DFT results

When Sn substituting for V in Sr3V2O8 [R-3m] (25% Sn) is calculated with PBEsol+U, the net spin moment of the cell is 1 μB.

We ran r2SCAN+rVV10 on F substituting for O (site 1 of 3) in Li3MnO4 [Pmn21] (12.5% F) and found that its net spin moment of the cell is 5 μB and its largest spin moment on one atom is 2.428 μB.

We ran optPBE-vdW on a copper dopant on a manganese site in Co3 Mn1 Se4 [P4̄3m] (substitution level 1/4) (remark: doubtful) and found that its net spin moment of the cell is 0.083 μB and its largest spin moment on one atom is 0.021 μB.

When a neutral calcium vacancy (site 2 of 2) in ordered Sr₀.₂Ca₀.₈S [C2/m] (30-atom simulation cell) is calculated with PBEsol (remark: doubtful: the moment doesn't fit the electron count, so bands are partly filled on this k-mesh), the net spin moment of the cell is 0.779 μB and the largest spin moment on one atom is 0.120 μB.

When a neutral Cl vacancy (6-fold site) in RbCuCl3 [I4/mmm] (40-atom cell) is calculated with PBEsol, the net spin moment of the cell is 1.004 μB and the largest spin moment on one atom is 0.311 μB.

When As substituting for O (site 7 of 7) in Zn3Mo2O9 [P21/m] (1 in 18) is calculated with r2SCAN, the net spin moment of the cell is 1 μB and the largest spin moment on one atom is 0.369 μB.

We ran SOGGA on an aluminum dopant on a cobalt site in Co1 O6 Pt1 Sr3 [R3̄c] (substitution level 1/4) and found that its net spin moment of the cell is 7.998 μB and its largest spin moment on one atom is 2.348 μB.

We ran PBEsol on Hg substituting for Ga (site 1 of 2) in monoclinic Ga2S3 [Cc] (1 in 16) (remark: doubtful: the moment doesn't fit the electron count, so bands are partly filled on this k-mesh) and found that its net spin moment of the cell is 0.686 μB and its largest spin moment on one atom is 0.197 μB.

We ran r2SCAN+D3(BJ) on a neutral lanthanum vacancy in La1 O6 Sc3 [R3] (40-atom simulation cell) and found that its net spin moment of the cell is 3 μB and its largest spin moment on one atom is 0.696 μB.

When an antimony dopant on a selenium site (next to 3 Mg and 1 Zn) in Mg1 S4 Se2 Zn5 [P3m1] (substitution level 1/6) is calculated with PBEsol (remark: doubtful: the moment doesn't fit the electron count, so bands are partly filled on this k-mesh), the net spin moment of the cell is 0.750 μB and the largest spin moment on one atom is 0.194 μB.

When a neutral titanium vacancy in La1 O5 Ti1 Y1 [P1] (32-atom simulation cell) is calculated with GAM (remark: doubtful: the moment doesn't fit the electron count, so bands are partly filled on this k-mesh), the net spin moment of the cell is 2.89 μB and the largest spin moment on one atom is 1.043 μB.

When Bi substituting for Mo (site 1 of 2) in Mo2VSnS8 [P3m1] (1 in 6) is calculated with r2SCAN (remark: doubtful), the net spin moment of the cell is 3.502 μB.

When a neutral I vacancy (site 2 of 2) in Na2TlBiI6 [R3] (30-atom cell) is calculated with PBEsol, the net spin moment of the cell is 1 μB and the largest spin moment on one atom is 0.416 μB.

When a strontium dopant on a sodium site in Cl1 Na1 O3 [P2₁3] (substitution level 1/8) is calculated with r2SCAN, the net spin moment of the cell is 1 μB and the largest spin moment on one atom is 0.076 μB.

We ran rVV10 on a neutral chlorine vacancy in CoCNO₂H₅Cl₂ [C2/c] (48-atom simulation cell) (remark: doubtful: the cell isn't fully relaxed) and found that its net spin moment of the cell is 11 μB and its largest spin moment on one atom is 2.416 μB.

When a molybdenum dopant on a tin site in kesterite Cu₂ZnSnSe₄ [I4̄] (substitution level 1/4) is calculated with PBEsol, the net spin moment of the cell is 1.926 μB and the largest spin moment on one atom is 1.259 μB.